According to r²SCAN+rVV10, Cu2PtBr6 (P-31m) has a theoretical density of 6.56 g/cm3, a ΔE vs. competing phases of 61 meV atom⁻¹ and a cohesive energy of 2.90 eV per atom.